Formula, System, Functional, Remark, Stable charge q (EF at the ML MoS2 VBM) [e], Most stable charge state for EF at the CBM of single-layer MoS2 [e]
near-interface S vacancy complexed with 2 F atoms at a-HfO2/monolayer MoS2, 1.5 Å from interface 1 in monolayer MoS2, HISS, one site in one model; shallow levels aren't counted; the defect moves or rebonds away from this site; includes a wider rearrangement of the stack, 2, -1
NH-decorated S vacancy near the interface of amorphous Al2O3 on a MoS2 monolayer, 1.5 Å from interface 1 in monolayer MoS2, HSE06+D3(BJ), one site in one model; shallow levels aren't counted; the passivant doesn't stay bonded at the defect, 2, 0.00
an S vacancy with added H near the interface of amorphous SiO2 on monolayer MoS2, 1.5 Å into the monolayer MoS2 from interface 1, r2SCAN+rVV10, one site in one model; shallow levels aren't counted, 1, -1